When Br on O's site in monoclinic HfO2 (space group P21/c) (charge +3, on the O site with 3 Hf at 2.04 to 2.14 Å, atom: Br with 2 O at 2.00 to 2.06 Å and 8 Hf at 2.55 to 3.51 Å, part of the defect) is calculated with r2SCAN ΔSCF (remark: such values missed their lab check, which had only other elements), the core-level Br 3d binding-energy shift (relative to Br on O's site at charge +1) is 2.12 eV, the initial-state part of the Br 3d shift (relative to Br on O's site at charge +1) is 2.54 eV and the final-state (screening) part of the Br 3d shift (relative to Br on O's site at charge +1) is -0.42 eV.